Compound, Space group, Theory, Computed band gap [eV]
MgCd(CN2)2, R-3m, hybrid DFT (HSE06), 4.34